Simulation summary

We ran PBEsol on HSE06 geometries on Ni on Hf's site in monoclinic HfO2 in P21/c (charge 0, spin 1, about C1 symmetry, nucleus: O with 3 Hf at 2.03 to 2.16 Å, 4.5 Å from the atom with the most spin) (remark: the ground state is unsure; not a gapped ground state in this method) and found that its ¹⁷O hyperfine coupling (A_xx + A_yy + A_zz)/3 is -1.73 MHz, its ¹⁷O axial hyperfine parameter b with A∥ = a + 2b is -4.15 MHz, its ¹⁷O NQCC is -1.08 MHz and its Voronoi spin population of the atom is 0.051 electrons.